Calculated properties

MS-PBEl predicts that a (11-20) slab of TiMoC [#160] (film thickness 7.5 Å) has a vacuum work function of 3.2 eV.

DFT-LDA predicts that the (001) surface of CrAl8 [I4/mmm] (7.8 Å film) has a vacuum work function of 4.5 eV.

HSE12 gives a (10-10) thin film of Zr2NiZn3 (~9 Å thick, indexed on the ordered crystal's axes) (remark: doubtful) a vacuum work function of 3.6 eV.

HSE06 hybrid DFT predicts that the (001) surface of Ag8Sn [I4/mmm] (8.1 Å film) (remark: doubtful) has a vacuum work function of 4.3 eV.